Relaxed structures from a DFT study of Mo substituting for Cu at the Σ5 (210)[001] symmetric tilt grain boundary in fcc Cu; one Mo atom per 0.14 nm² of boundary, pulled along its normal at 0 K with the lateral lattice held, 30-site bicrystal 3.6 Å across at its narrowest with boundaries 12 Å apart

They can include metastable forms, forms that only their symmetry keeps from distorting, and reference structures, such as a clean host or a free molecule. Many lattices were held, and may come from another functional. Learned potentials proposed many of the starting structures, and made any amorphous part.

A periodic cell (28 Cu and 2 Mo atoms, net moment 1.5 μB), relaxed in r2SCAN with the lattice held, which leaves a compressive stress of 3.5 GPa along z:
30
Lattice="3.5828 0 0 -1.7914 4.0057 0 0 0 24.735" pbc="T T T"
Mo 0.891 0.017 0.007
Cu 0.893 2.431 1.165
Cu 2.684 0.857 1.81
Cu -0.898 3.282 2.635
Cu 0.894 1.644 3.461
Cu 2.686 0.033 4.219
Cu -0.897 2.428 5.011
Cu 0.894 0.805 5.796
Cu 0.894 3.202 6.586
Cu 2.686 1.58 7.371
Cu -0.897 3.975 8.163
Cu 0.895 2.363 8.921
Cu 2.686 0.725 9.747
Cu -0.895 3.151 10.572
Cu 0.895 1.577 11.217
Mo 0.898 3.99 12.375
Cu 0.896 1.577 13.532
Cu -0.895 3.15 14.177
Cu 2.686 0.725 15.002
Cu 0.896 2.363 15.828
Cu -0.896 3.974 16.587
Cu 2.686 1.579 17.378
Cu 0.894 3.202 18.164
Cu 0.894 0.804 18.953
Cu -0.897 2.426 19.739
Cu 2.685 0.032 20.53
Cu 0.893 1.644 21.289
Cu -0.898 3.281 22.115
Cu 2.684 0.856 22.939
Cu 0.893 2.43 23.585

A periodic cell (28 Cu and 2 Mo atoms, net moment 2.1 μB), relaxed in r2SCAN with the lattice held, which leaves a tensile stress of 3.1 GPa along z:
30
Lattice="3.5828 0 0 -1.7914 4.0057 0 0 0 25.4771" pbc="T T T"
Mo -0.9 3.941 0.007
Cu 0.893 2.346 1.187
Cu 2.684 0.769 1.874
Cu -0.899 3.208 2.711
Cu 0.893 1.59 3.557
Cu 0.893 3.996 4.35
Cu -0.898 2.401 5.159
Cu 0.894 0.796 5.967
Cu 0.893 3.204 6.786
Cu 2.685 1.599 7.593
Cu 0.894 0.003 8.403
Cu 0.894 2.409 9.196
Cu 2.685 0.792 10.042
Cu -0.897 3.23 10.879
Cu 0.894 1.653 11.565
Mo 2.687 0.059 12.746
Cu 0.894 1.654 13.925
Cu -0.897 3.23 14.612
Cu 2.685 0.791 15.449
Cu 0.894 2.408 16.295
Cu 0.894 0.003 17.088
Cu 2.685 1.599 17.898
Cu 0.893 3.204 18.705
Cu 0.894 0.796 19.524
Cu -0.898 2.401 20.332
Cu 0.893 3.996 21.141
Cu 0.893 1.591 21.934
Cu -0.898 3.208 22.78
Cu 2.684 0.77 23.617
Cu 0.893 2.346 24.304

A periodic cell (28 Cu and 2 Mo atoms, net moment 2.7 μB), relaxed in r2SCAN with the lattice held, which leaves a tensile stress of 8.6 GPa along z:
30
Lattice="3.5828 0 0 -1.7914 4.0057 0 0 0 26.2191" pbc="T T T"
Mo -0.897 3.905 0.006
Cu 0.895 2.303 1.211
Cu 2.686 0.721 1.94
Cu -0.897 3.166 2.789
Cu 0.894 1.563 3.655
Cu 0.895 3.977 4.481
Cu -0.897 2.39 5.308
Cu 0.895 0.798 6.138
Cu 0.894 3.213 6.983
Cu 2.685 1.621 7.813
Cu 0.894 0.034 8.64
Cu 0.895 2.447 9.467
Cu 2.686 0.844 10.332
Cu -0.896 3.29 11.182
Cu 0.894 1.709 11.911
Mo 2.686 0.108 13.115
Cu 0.894 1.71 14.32
Cu -0.896 3.292 15.049
Cu 2.686 0.847 15.9
Cu 0.895 2.45 16.763
Cu 0.895 0.036 17.59
Cu 2.686 1.623 18.417
Cu 0.894 3.215 19.247
Cu 0.895 0.8 20.092
Cu -0.897 2.393 20.923
Cu 0.895 3.98 21.749
Cu 0.894 1.565 22.576
Cu -0.897 3.167 23.439
Cu 2.685 0.722 24.291
Cu 0.894 2.304 25.02

A periodic cell (28 Cu and 2 Mo atoms, net moment 3.6 μB), relaxed in r2SCAN with the lattice held, which leaves a tensile stress of 12.9 GPa along z:
30
Lattice="3.5828 0 0 -1.7914 4.0057 0 0 0 26.9612" pbc="T T T"
Mo -0.892 3.89 0.004
Cu 0.897 2.283 1.238
Cu 2.688 0.695 2.011
Cu -0.895 3.141 2.874
Cu 0.897 1.548 3.756
Cu 0.897 3.966 4.61
Cu -0.894 2.383 5.457
Cu 0.897 0.796 6.31
Cu 0.897 3.216 7.179
Cu 2.688 1.63 8.032
Cu 0.897 0.048 8.877
Cu 0.897 2.466 9.733
Cu 2.688 0.873 10.615
Cu -0.894 3.32 11.479
Cu 0.898 1.734 12.25
Mo 2.687 0.129 13.485
Cu 0.898 1.735 14.719
Cu -0.893 3.322 15.492
Cu 2.69 0.876 16.354
Cu 0.898 2.47 17.236
Cu 0.898 0.052 18.092
Cu 2.689 1.635 18.938
Cu 0.898 3.22 19.791
Cu 0.898 0.801 20.659
Cu -0.893 2.386 21.513
Cu 0.898 3.968 22.358
Cu 0.898 1.55 23.214
Cu -0.894 3.144 24.096
Cu 2.688 0.697 24.961
Cu 0.897 2.285 25.731

A periodic cell (28 Cu and 2 Mo atoms, net moment 4.5 μB), relaxed in r2SCAN with the lattice held, which leaves a tensile stress of 16.1 GPa along z:
30
Lattice="3.5828 0 0 -1.7914 4.0057 0 0 0 27.7032" pbc="T T T"
Mo -0.891 3.882 0.001
Cu 0.898 2.273 1.267
Cu 2.69 0.678 2.081
Cu -0.893 3.122 2.958
Cu 0.899 1.534 3.858
Cu 0.899 3.955 4.74
Cu -0.892 2.375 5.605
Cu 0.9 0.794 6.483
Cu 0.9 3.217 7.371
Cu 2.691 1.636 8.249
Cu 0.9 0.056 9.114
Cu 0.9 2.477 9.996
Cu 2.691 0.889 10.895
Cu -0.891 3.333 11.773
Cu 0.901 1.739 12.587
Mo 2.69 0.131 13.853
Cu 0.9 1.74 15.119
Cu -0.892 3.334 15.934
Cu 2.691 0.89 16.811
Cu 0.899 2.479 17.71
Cu 0.9 0.058 18.592
Cu 2.691 1.638 19.457
Cu 0.899 3.219 20.335
Cu 0.899 0.797 21.223
Cu -0.893 2.378 22.101
Cu 0.899 3.958 22.965
Cu 0.899 1.537 23.848
Cu -0.893 3.124 24.748
Cu 2.69 0.68 25.625
Cu 0.898 2.274 26.439

A periodic cell (28 Cu and 2 Mo atoms, net moment 5.3 μB), relaxed in r2SCAN with the lattice held, which leaves a tensile stress of 18.2 GPa along z:
30
Lattice="3.5828 0 0 -1.7914 4.0057 0 0 0 28.4453" pbc="T T T"
Mo -0.892 3.906 -0.002
Cu 0.898 2.295 1.299
Cu 2.69 0.694 2.158
Cu -0.894 3.129 3.045
Cu 0.898 1.541 3.964
Cu 0.898 3.959 4.868
Cu -0.894 2.378 5.754
Cu 0.898 0.796 6.653
Cu 0.898 3.216 7.563
Cu 2.69 1.633 8.463
Cu 0.898 0.051 9.348
Cu 0.9 2.468 10.252
Cu 2.691 0.881 11.172
Cu -0.892 3.316 12.058
Cu 0.899 1.715 12.918
Mo 2.689 0.104 14.219
Cu 0.898 1.714 15.521
Cu -0.893 3.316 16.381
Cu 2.69 0.88 17.269
Cu 0.898 2.467 18.187
Cu 0.898 0.049 19.091
Cu 2.69 1.631 19.976
Cu 0.897 3.214 20.876
Cu 0.897 0.793 21.785
Cu -0.894 2.376 22.686
Cu 0.898 3.958 23.571
Cu 0.897 1.54 24.475
Cu -0.894 3.128 25.392
Cu 2.689 0.693 26.28
Cu 0.898 2.295 27.14

A periodic cell (28 Cu and 2 Mo atoms, net moment 6 μB), relaxed in r2SCAN with the lattice held, which leaves a tensile stress of 19.7 GPa along z:
30
Lattice="3.5828 0 0 -1.7914 4.0057 0 0 0 29.1874" pbc="T T T"
Mo -0.893 3.942 -0.003
Cu 0.897 2.326 1.336
Cu 2.689 0.714 2.239
Cu -0.894 3.139 3.145
Cu 0.897 1.549 4.078
Cu 0.897 3.964 5.003
Cu -0.895 2.378 5.909
Cu 0.897 0.792 6.831
Cu 0.898 3.208 7.757
Cu 2.69 1.622 8.68
Cu 0.898 0.036 9.586
Cu 0.899 2.451 10.512
Cu 2.69 0.862 11.444
Cu -0.893 3.288 12.35
Cu 0.898 1.676 13.253
Mo 2.69 0.059 14.592
Cu 0.899 1.676 15.93
Cu -0.893 3.289 16.833
Cu 2.691 0.864 17.74
Cu 0.899 2.454 18.673
Cu 0.899 0.038 19.597
Cu 2.691 1.624 20.503
Cu 0.899 3.211 21.425
Cu 0.898 0.795 22.353
Cu -0.893 2.381 23.274
Cu 0.898 3.967 24.18
Cu 0.898 1.551 25.106
Cu -0.893 3.141 26.04
Cu 2.69 0.715 26.945
Cu 0.898 2.327 27.847

A periodic cell (28 Cu and 2 Mo atoms, net moment 6.4 μB), relaxed in r2SCAN with the lattice held, which leaves a tensile stress of 20.9 GPa along z:
30
Lattice="3.5828 0 0 -1.7914 4.0057 0 0 0 29.9294" pbc="T T T"
Mo -0.892 3.986 -0.002
Cu 0.901 2.37 1.379
Cu 2.692 0.747 2.319
Cu -0.89 3.163 3.247
Cu 0.9 1.57 4.194
Cu 0.9 3.983 5.137
Cu -0.892 2.392 6.064
Cu 0.899 0.8 7.007
Cu 0.9 3.212 7.952
Cu 2.691 1.621 8.895
Cu 0.899 0.03 9.82
Cu 0.899 2.441 10.763
Cu 2.69 0.847 11.711
Cu -0.893 3.261 12.641
Cu 0.898 1.636 13.582
Mo 2.69 0.017 14.963
Cu 0.898 1.633 16.344
Cu -0.894 3.257 17.286
Cu 2.688 0.841 18.212
Cu 0.897 2.433 19.16
Cu 0.897 0.02 20.104
Cu 2.689 1.611 21.031
Cu 0.898 3.202 21.973
Cu 0.897 0.79 22.918
Cu -0.894 2.382 23.862
Cu 0.898 3.973 24.787
Cu 0.899 1.561 25.73
Cu -0.892 3.155 26.678
Cu 2.691 0.741 27.607
Cu 0.899 2.367 28.548

A periodic cell (28 Cu and 2 Mo atoms, net moment 6.8 μB), relaxed in r2SCAN with the lattice held, which leaves a tensile stress of 21.6 GPa along z:
30
Lattice="3.5828 0 0 -1.7914 4.0057 0 0 0 30.6715" pbc="T T T"
Mo 0.903 0.038 0
Cu 0.904 2.425 1.438
Cu 2.694 0.788 2.407
Cu -0.888 3.191 3.356
Cu 0.903 1.59 4.32
Cu 0.903 3.996 5.279
Cu -0.889 2.396 6.226
Cu 0.902 0.796 7.189
Cu 0.902 3.202 8.151
Cu 2.693 1.602 9.113
Cu 0.901 0.003 10.059
Cu 0.9 2.409 11.017
Cu 2.691 0.808 11.981
Cu -0.891 3.211 12.933
Cu 0.898 1.574 13.903
Mo 0.899 3.963 15.34
Cu 0.898 1.576 16.774
Cu -0.891 3.213 17.743
Cu 2.691 0.81 18.693
Cu 0.9 2.412 19.657
Cu 0.9 0.006 20.616
Cu 2.692 1.606 21.564
Cu 0.901 3.207 22.527
Cu 0.9 0.8 23.488
Cu -0.89 2.4 24.447
Cu 0.902 4 25.395
Cu 0.902 1.595 26.356
Cu -0.889 3.196 27.323
Cu 2.693 0.792 28.271
Cu 0.904 2.426 29.236

A periodic cell (28 Cu and 2 Mo atoms, net moment 6.9 μB), relaxed in r2SCAN with the lattice held, which leaves a tensile stress of 21.8 GPa along z:
30
Lattice="3.5828 0 0 -1.7914 4.0057 0 0 0 31.0425" pbc="T T T"
Mo 0.895 0.062 0.009
Cu 0.897 2.453 1.486
Cu 2.685 0.811 2.468
Cu -0.895 3.209 3.427
Cu 0.897 1.605 4.398
Cu 2.687 0.004 5.363
Cu -0.896 2.407 6.314
Cu 0.896 0.804 7.286
Cu 0.895 3.208 8.251
Cu 2.686 1.604 9.223
Cu 0.895 0.001 10.177
Cu 0.895 2.404 11.144
Cu 2.687 0.799 12.115
Cu -0.895 3.194 13.078
Cu 0.895 1.552 14.059
Mo 0.895 3.939 15.527
Cu 0.894 1.549 16.993
Cu -0.896 3.19 17.976
Cu 2.685 0.793 18.936
Cu 0.893 2.397 19.91
Cu -0.898 3.999 20.876
Cu 2.686 1.595 21.828
Cu 0.895 3.199 22.799
Cu 0.894 0.795 23.767
Cu -0.896 2.399 24.739
Cu 0.895 4.002 25.694
Cu 0.895 1.599 26.66
Cu -0.897 3.204 27.632
Cu 2.686 0.807 28.593
Cu 0.896 2.451 29.574

A periodic cell (28 Cu and 2 Mo atoms, net moment 7.1 μB), relaxed in r2SCAN with the lattice held, which leaves a tensile stress of 21.8 GPa along z:
30
Lattice="3.5828 0 0 -1.7914 4.0057 0 0 0 31.228" pbc="T T T"
Mo 0.899 0.063 0.009
Cu 0.899 2.457 1.52
Cu 2.687 0.812 2.503
Cu -0.894 3.208 3.468
Cu 0.898 1.603 4.437
Cu 2.689 0.002 5.403
Cu -0.893 2.407 6.357
Cu 0.899 0.803 7.327
Cu 0.899 3.208 8.293
Cu 2.69 1.604 9.265
Cu 0.899 0.002 10.219
Cu 0.899 2.406 11.184
Cu 2.691 0.8 12.151
Cu -0.89 3.194 13.117
Cu 0.899 1.548 14.101
Mo 0.899 3.939 15.623
Cu 0.899 1.545 17.146
Cu -0.89 3.19 18.129
Cu 2.691 0.795 19.096
Cu 0.898 2.399 20.063
Cu -0.893 4 21.028
Cu 2.69 1.597 21.983
Cu 0.899 3.199 22.954
Cu 0.898 0.794 23.919
Cu -0.894 2.397 24.889
Cu 0.899 4 25.844
Cu 0.899 1.597 26.809
Cu -0.893 3.202 27.778
Cu 2.688 0.807 28.743
Cu 0.898 2.453 29.726

A periodic cell (28 Cu and 2 Mo atoms), relaxed in PBEsol with the lattice held, which leaves a compressive stress of 3.4 GPa along z:
30
Lattice="3.5692 0 0 -1.7846 3.9905 0 0 0 24.6412" pbc="T T T"
Mo 0.886 0.007 -0.002
Cu 0.889 2.409 1.147
Cu 2.673 0.843 1.784
Cu -0.896 3.262 2.608
Cu 0.889 1.631 3.435
Cu 2.674 0.027 4.19
Cu -0.895 2.413 4.981
Cu 0.889 0.798 5.765
Cu 0.889 3.187 6.552
Cu 2.674 1.572 7.336
Cu -0.895 3.959 8.127
Cu 0.89 2.355 8.882
Cu 2.674 0.723 9.708
Cu -0.894 3.143 10.533
Cu 0.89 1.577 11.169
Mo 0.892 3.979 12.318
Cu 0.89 1.578 13.468
Cu -0.894 3.144 14.104
Cu 2.674 0.724 14.929
Cu 0.89 2.356 15.755
Cu -0.895 3.96 16.51
Cu 2.674 1.573 17.301
Cu 0.889 3.189 18.085
Cu 0.889 0.799 18.872
Cu -0.895 2.415 19.656
Cu 2.673 0.028 20.447
Cu 0.889 1.632 21.202
Cu -0.896 3.263 22.029
Cu 2.672 0.843 22.853
Cu 0.888 2.409 23.49

A periodic cell (28 Cu and 2 Mo atoms), relaxed in PBEsol with the lattice held, which leaves a tensile stress of 3.5 GPa along z:
30
Lattice="3.5692 0 0 -1.7846 3.9905 0 0 0 25.3805" pbc="T T T"
Mo -0.907 3.935 -0.002
Cu 0.88 2.339 1.167
Cu 2.665 0.771 1.846
Cu -0.904 3.204 2.68
Cu 0.881 1.591 3.529
Cu 0.881 3.985 4.32
Cu -0.903 2.395 5.129
Cu 0.881 0.795 5.934
Cu 0.881 3.193 6.753
Cu 2.666 1.593 7.558
Cu 0.881 0.002 8.368
Cu 0.882 2.396 9.158
Cu 2.666 0.783 10.007
Cu -0.902 3.217 10.841
Cu 0.882 1.649 11.519
Mo 2.669 0.054 12.689
Cu 0.882 1.649 13.858
Cu -0.902 3.218 14.537
Cu 2.666 0.785 15.371
Cu 0.882 2.398 16.219
Cu 0.881 0.004 17.01
Cu 2.665 1.595 17.819
Cu 0.881 3.195 18.624
Cu 0.881 0.797 19.444
Cu -0.903 2.397 20.248
Cu 0.881 3.987 21.058
Cu 0.881 1.593 21.849
Cu -0.904 3.206 22.697
Cu 2.664 0.772 23.532
Cu 0.88 2.34 24.21

A periodic cell (28 Cu and 2 Mo atoms), relaxed in PBEsol with the lattice held, which leaves a tensile stress of 9.3 GPa along z:
30
Lattice="3.5692 0 0 -1.7846 3.9905 0 0 0 26.1197" pbc="T T T"
Mo -0.907 3.895 0
Cu 0.88 2.292 1.189
Cu 2.664 0.72 1.904
Cu -0.904 3.16 2.755
Cu 0.881 1.561 3.624
Cu 0.881 3.961 4.448
Cu -0.903 2.379 5.278
Cu 0.881 0.79 6.107
Cu 0.881 3.196 6.954
Cu 2.665 1.607 7.783
Cu 0.881 0.025 8.613
Cu 0.881 2.425 9.436
Cu 2.665 0.826 10.307
Cu -0.903 3.268 11.157
Cu 0.881 1.696 11.871
Mo 2.668 0.094 13.06
Cu 0.881 1.696 14.249
Cu -0.903 3.268 14.963
Cu 2.665 0.826 15.814
Cu 0.881 2.426 16.684
Cu 0.881 0.025 17.507
Cu 2.665 1.607 18.338
Cu 0.88 3.197 19.167
Cu 0.881 0.791 20.014
Cu -0.904 2.38 20.842
Cu 0.881 3.962 21.673
Cu 0.881 1.562 22.497
Cu -0.904 3.162 23.366
Cu 2.665 0.721 24.217
Cu 0.88 2.293 24.931

A periodic cell (28 Cu and 2 Mo atoms), relaxed in PBEsol with the lattice held, which leaves a tensile stress of 14.0 GPa along z:
30
Lattice="3.5692 0 0 -1.7846 3.9905 0 0 0 26.8589" pbc="T T T"
Cu 0.878 2.269 1.202
Cu 2.663 0.691 1.949
Cu -0.906 3.136 2.82
Cu 0.879 1.545 3.711
Cu 0.879 3.948 4.566
Cu -0.906 2.368 5.418
Cu 0.879 0.786 6.273
Cu 0.879 3.195 7.145
Cu 2.663 1.613 8.001
Cu 0.879 0.034 8.852
Cu 0.879 2.437 9.708
Cu 2.663 0.845 10.598
Cu -0.905 3.29 11.47
Cu 0.88 1.713 12.217
Mo 2.665 0.103 13.424
Cu 0.88 1.713 14.632
Cu -0.905 3.29 15.379
Cu 2.663 0.845 16.25
Cu 0.879 2.437 17.14
Cu 0.879 0.034 17.996
Cu 2.663 1.613 18.848
Cu 0.879 3.196 19.703
Cu 0.879 0.786 20.575
Cu -0.906 2.369 21.43
Cu 0.879 3.947 22.282
Cu 0.878 1.545 23.137
Cu -0.906 3.136 24.028
Cu 2.662 0.691 24.899
Cu 0.878 2.269 25.646
Mo -0.908 3.878 26.853

A periodic cell (28 Cu and 2 Mo atoms), relaxed in PBEsol with the lattice held, which leaves a tensile stress of 17.6 GPa along z:
30
Lattice="3.5692 0 0 -1.7846 3.9905 0 0 0 27.5982" pbc="T T T"
Cu 0.881 2.275 1.215
Cu 2.666 0.691 1.988
Cu -0.902 3.136 2.886
Cu 0.882 1.546 3.798
Cu 0.882 3.948 4.684
Cu -0.902 2.368 5.559
Cu 0.882 0.787 6.443
Cu 0.882 3.196 7.337
Cu 2.666 1.616 8.22
Cu 0.882 0.035 9.095
Cu 0.882 2.438 9.982
Cu 2.666 0.848 10.893
Cu -0.903 3.293 11.791
Cu 0.882 1.71 12.564
Mo 2.667 0.094 13.789
Cu 0.883 1.711 15.014
Cu -0.902 3.294 15.788
Cu 2.666 0.85 16.686
Cu 0.882 2.439 17.596
Cu 0.882 0.037 18.482
Cu 2.666 1.617 19.357
Cu 0.882 3.198 20.241
Cu 0.882 0.79 21.135
Cu -0.903 2.37 22.019
Cu 0.882 3.951 22.893
Cu 0.882 1.548 23.781
Cu -0.902 3.138 24.691
Cu 2.667 0.692 25.59
Cu 0.882 2.276 26.364
Mo -0.903 3.892 27.588

A periodic cell (28 Cu and 2 Mo atoms), relaxed in PBEsol with the lattice held, which leaves a tensile stress of 20.2 GPa along z:
30
Lattice="3.5692 0 0 -1.7846 3.9905 0 0 0 28.3374" pbc="T T T"
Cu 0.883 2.294 1.224
Cu 2.668 0.704 2.019
Cu -0.9 3.147 2.947
Cu 0.884 1.556 3.88
Cu 0.883 3.954 4.798
Cu -0.901 2.37 5.697
Cu 0.883 0.787 6.611
Cu 0.883 3.193 7.526
Cu 2.668 1.609 8.442
Cu 0.883 0.025 9.34
Cu 0.883 2.424 10.258
Cu 2.667 0.832 11.19
Cu -0.901 3.273 12.119
Cu 0.884 1.683 12.914
Mo 2.668 0.061 14.154
Cu 0.884 1.683 15.393
Cu -0.901 3.272 16.19
Cu 2.667 0.829 17.117
Cu 0.883 2.42 18.049
Cu 0.883 0.021 18.966
Cu 2.667 1.606 19.865
Cu 0.883 3.189 20.78
Cu 0.883 0.784 21.695
Cu -0.901 2.367 22.609
Cu 0.884 3.951 23.508
Cu 0.883 1.553 24.425
Cu -0.9 3.145 25.358
Cu 2.668 0.703 26.286
Cu 0.882 2.292 27.082
Mo -0.901 3.914 28.322

A periodic cell (28 Cu and 2 Mo atoms), relaxed in PBEsol with the lattice held, which leaves a tensile stress of 21.9 GPa along z:
30
Lattice="3.5692 0 0 -1.7846 3.9905 0 0 0 29.0767" pbc="T T T"
Cu 0.88 2.329 1.236
Cu 2.664 0.733 2.052
Cu -0.903 3.17 3.01
Cu 0.882 1.572 3.967
Cu 0.882 3.964 4.914
Cu -0.904 2.374 5.837
Cu 0.879 0.786 6.785
Cu 0.881 3.185 7.72
Cu 2.665 1.595 8.668
Cu 0.881 0.004 9.592
Cu 0.88 2.396 10.54
Cu 2.664 0.799 11.499
Cu -0.904 3.236 12.456
Cu 0.881 1.641 13.271
Mo 2.664 0.015 14.522
Cu 0.882 1.641 15.774
Cu -0.904 3.237 16.59
Cu 2.664 0.8 17.549
Cu 0.881 2.397 18.504
Cu 0.88 0.004 19.45
Cu 2.665 1.596 20.374
Cu 0.88 3.185 21.323
Cu 0.88 0.786 22.258
Cu -0.903 2.375 23.204
Cu 0.88 3.967 24.129
Cu 0.881 1.574 25.079
Cu -0.904 3.172 26.038
Cu 2.664 0.734 26.995
Cu 0.88 2.33 27.81
Mo -0.903 3.955 29.062

A periodic cell (28 Cu and 2 Mo atoms), relaxed in PBEsol with the lattice held, which leaves a tensile stress of 23.0 GPa along z:
30
Lattice="3.5692 0 0 -1.7846 3.9905 0 0 0 29.8159" pbc="T T T"
Cu 0.877 2.374 1.243
Cu 2.662 0.772 2.075
Cu -0.906 3.203 3.06
Cu 0.879 1.597 4.052
Cu 0.877 3.982 5.03
Cu -0.908 2.382 5.979
Cu 0.877 0.788 6.959
Cu 0.877 3.179 7.911
Cu 2.662 1.584 8.894
Cu -0.908 3.975 9.843
Cu 0.876 2.369 10.821
Cu 2.661 0.763 11.811
Cu -0.907 3.193 12.797
Cu 0.878 1.591 13.631
Mo 0.876 3.953 14.891
Cu 0.878 1.591 16.152
Cu -0.906 3.193 16.985
Cu 2.66 0.764 17.97
Cu 0.876 2.369 18.962
Cu -0.909 3.975 19.939
Cu 2.662 1.584 20.888
Cu 0.877 3.181 21.87
Cu 0.875 0.788 22.825
Cu -0.908 2.385 23.807
Cu 0.877 3.983 24.756
Cu 0.877 1.598 25.732
Cu -0.907 3.202 26.721
Cu 2.662 0.771 27.706
Cu 0.877 2.373 28.538
Mo 0.878 0.011 29.799

A periodic cell (28 Cu and 2 Mo atoms), relaxed in PBEsol with the lattice held, which leaves a tensile stress of 23.5 GPa along z:
30
Lattice="3.5692 0 0 -1.7846 3.9905 0 0 0 30.5551" pbc="T T T"
Cu 0.875 2.432 1.247
Cu 2.66 0.824 2.095
Cu -0.909 3.246 3.1
Cu 0.875 1.631 4.131
Cu 2.658 0.014 5.141
Cu -0.91 2.395 6.117
Cu 0.874 0.788 7.136
Cu 0.875 3.173 8.109
Cu 2.659 1.567 9.126
Cu -0.911 3.948 10.1
Cu 0.873 2.331 11.112
Cu 2.657 0.717 12.146
Cu -0.911 3.139 13.152
Cu 0.874 1.531 13.998
Mo 0.874 3.893 15.264
Cu 0.876 1.533 16.532
Cu -0.91 3.142 17.38
Cu 2.658 0.721 18.389
Cu 0.874 2.335 19.42
Cu -0.91 3.952 20.427
Cu 2.66 1.57 21.4
Cu 0.875 3.174 22.412
Cu 0.875 0.789 23.382
Cu -0.91 2.397 24.402
Cu 2.659 0.016 25.379
Cu 0.877 1.632 26.387
Cu -0.908 3.247 27.418
Cu 2.66 0.824 28.422
Cu 0.875 2.432 29.27
Mo 0.876 0.07 30.536

A periodic cell (28 Cu and 2 Mo atoms), relaxed in PBEsol with the lattice held, which leaves a tensile stress of 23.7 GPa along z:
30
Lattice="3.5692 0 0 -1.7846 3.9905 0 0 0 31.2944" pbc="T T T"
Cu 0.878 2.496 1.248
Cu 2.663 0.881 2.104
Cu -0.907 3.296 3.129
Cu 0.877 1.671 4.214
Cu 2.659 0.04 5.262
Cu -0.91 2.411 6.261
Cu 0.874 0.794 7.313
Cu 0.875 3.169 8.307
Cu 2.66 1.553 9.357
Cu -0.91 3.924 10.354
Cu 0.872 2.295 11.397
Cu 2.658 0.67 12.475
Cu -0.911 3.086 13.501
Cu 0.873 1.472 14.356
Mo 0.874 3.831 15.624
Cu 0.873 1.471 16.894
Cu -0.911 3.086 17.75
Cu 2.657 0.672 18.773
Cu 0.875 2.296 19.856
Cu -0.908 3.924 20.898
Cu 2.661 1.553 21.893
Cu 0.875 3.17 22.944
Cu 0.876 0.796 23.95
Cu -0.91 2.415 25.013
Cu 2.658 0.046 26.016
Cu 0.877 1.674 27.054
Cu -0.906 3.298 28.127
Cu 2.663 0.882 29.146
Cu 0.878 2.496 30.005
Mo 0.878 0.137 31.276

A periodic cell (28 Cu and 2 Mo atoms, net moment 0.5 μB), relaxed in PBEsol with the lattice held, which leaves a tensile stress of 23.7 GPa along z:
30
Lattice="3.5692 0 0 -1.7846 3.9905 0 0 0 32.0336" pbc="T T T"
Cu 0.879 2.555 1.25
Cu 2.665 0.939 2.105
Cu -0.903 3.349 3.13
Cu 0.881 1.711 4.278
Cu 2.663 0.067 5.373
Cu -0.907 2.423 6.405
Cu 0.876 0.79 7.499
Cu 0.877 3.153 8.537
Cu 2.661 1.522 9.632
Cu -0.909 3.882 10.654
Cu 0.876 2.243 11.725
Cu 2.657 0.613 12.839
Cu -0.912 3.023 13.859
Cu 0.874 1.408 14.718
Mo 0.871 3.767 15.986
Cu 0.871 1.406 17.255
Cu -0.912 3.023 18.114
Cu 2.658 0.611 19.135
Cu 0.875 2.243 20.255
Cu -0.907 3.885 21.338
Cu 2.663 1.525 22.364
Cu 0.878 3.157 23.461
Cu 0.876 0.794 24.508
Cu -0.91 2.431 25.611
Cu 2.659 0.073 26.645
Cu 0.878 1.716 27.735
Cu -0.904 3.351 28.865
Cu 2.665 0.941 29.889
Cu 0.88 2.555 30.746
Mo 0.881 0.195 32.015

A periodic cell (28 Cu and 2 Mo atoms, net moment 0.3 μB), relaxed in PBEsol with the lattice held, which leaves a tensile stress of 23.7 GPa along z:
30
Lattice="3.5692 0 0 -1.7846 3.9905 0 0 0 31.664" pbc="T T T"
Cu 0.878 2.527 1.25
Cu 2.664 0.911 2.11
Cu -0.907 3.324 3.132
Cu 0.878 1.694 4.233
Cu 2.659 0.057 5.306
Cu -0.908 2.422 6.322
Cu 0.875 0.796 7.396
Cu 0.877 3.166 8.405
Cu 2.663 1.543 9.476
Cu -0.907 3.908 10.488
Cu 0.875 2.273 11.551
Cu 2.66 0.647 12.648
Cu -0.91 3.057 13.672
Cu 0.876 1.441 14.53
Mo 0.874 3.801 15.8
Cu 0.872 1.44 17.069
Cu -0.912 3.057 17.927
Cu 2.657 0.646 18.951
Cu 0.874 2.276 20.065
Cu -0.911 3.912 21.134
Cu 2.66 1.546 22.148
Cu 0.875 3.169 23.214
Cu 0.872 0.798 24.223
Cu -0.914 2.423 25.298
Cu 2.656 0.058 26.323
Cu 0.874 1.693 27.394
Cu -0.908 3.324 28.496
Cu 2.661 0.911 29.518
Cu 0.878 2.526 30.376
Mo 0.878 0.167 31.644

A periodic cell (28 Cu and 2 Mo atoms), relaxed in PBEsol with the lattice held, which leaves a tensile stress of 23.7 GPa along z:
30
Lattice="3.5692 0 0 -1.7846 3.9905 0 0 0 31.8488" pbc="T T T"
Cu 0.876 2.542 1.242
Cu 2.66 0.927 2.097
Cu -0.912 3.336 3.127
Cu 0.872 1.701 4.263
Cu 2.654 0.062 5.346
Cu -0.916 2.425 6.359
Cu 0.869 0.8 7.426
Cu 0.87 3.17 8.441
Cu 2.657 1.543 9.519
Cu -0.915 3.905 10.541
Cu 0.868 2.265 11.622
Cu 2.651 0.632 12.743
Cu -0.92 3.043 13.766
Cu 0.865 1.428 14.624
Mo 0.864 3.788 15.893
Cu 0.864 1.426 17.163
Cu -0.92 3.041 18.019
Cu 2.649 0.631 19.039
Cu 0.867 2.263 20.156
Cu -0.913 3.903 21.246
Cu 2.656 1.542 22.27
Cu 0.871 3.17 23.347
Cu 0.87 0.803 24.37
Cu -0.914 2.431 25.46
Cu 2.657 0.068 26.484
Cu 0.874 1.707 27.554
Cu -0.909 3.338 28.666
Cu 2.659 0.926 29.696
Cu 0.873 2.542 30.552
Mo 0.875 0.183 31.822
